Simulation summary

InAlGe2O7 (C2/m)
functional: DFT-PBEsol
strong-absorption onset (α = 10 μm⁻¹): 4.181 eV
reflectance R at λ = 589 nm: 11.38 %
589 nm refractive index: 2.018
k (589 nm): 0.000
193 nm refractive index: 2.145
k (193 nm): 0.623

ordered Ga0.5Al0.5P0.5As0.5 (No. 156)
functional: DFT-PBEsol
remark: doubtful
low-frequency dielectric constant: 13

AsNb9O25 (No. 85), +1.5% uniaxial deformation along [110]
functional: r2SCAN+rVV10
hole effective mass (harmonic mean over directions): 3.473 m_0
strain energy: 2.031 meV/atom
uniaxial stress σ (positive in tension): 3.232 GPa

AlCOY (No. 186)
functional: OFR2
average electron effective mass: 0.49 m_0

Co2MnSn (No. 225), +2% uniaxial deformation along [110]
functional: DFT-r2SCAN
electronic density of states near the Fermi level (within about 0.2 eV): 0.461 states/eV per atom
mean Fermi velocity ⟨vF⟩: 4.662 10⁵ m/s
electron spin polarization in an energy window around EF: 11.29 %
largest atomic spin magnetic moment: 3.483 μ_B
orbital magnetic moment of the most magnetic element: 0.020 μ_B
strain energy: 3.853 meV/atom
observed: unstrained Co2MnSn (L2_1, Fm-3m): ordered moment = 4 μB (for Mn)

β-BeO, ε_biax = +1% in the (001) plane, all other strains zero
functional: DFT-PBEsol
average distance from each atom to its closest neighbor: 1.626 angstrom
shortest Be–neighbor distance in the first coordination shell: 1.626 angstrom
longest Be bond length in the first coordination shell: 1.685 angstrom

MgPb3Se6Sn2 (No. 156), +1% uniaxial deformation along [11-20]
functional: DFT-r2SCAN
mean lateral strain ε_lat: -0.316 %

Al6Ba4O12Te (No. 217)
functional: MACE-MPA-0 (machine-learned potential)
lowest zone-centre optic mode frequency (negative when imaginary): 55.41 cm⁻¹

Al8Fe4Hf (No. 139), under 10 GPa pressure
functional: DFT-HSE06
net spin moment: 0.6 μB per atom

PdPt3Te8 (No. 166)
functional: rev-vdW-DF2
average volume per atom: 27 Å^3/atom

BaSn (No. 63)
functional: DFT-PBEsol
remark: doubtful
electronic density of states near the Fermi level (within about 0.2 eV): 0.449 states/eV per atom

KNbS3 (No. 38), -3.6% uniaxial deformation along [001]
functional: DFT (LDA)
strain energy: 4.803 meV/atom
uniaxial stress σ (positive in tension): -1.775 GPa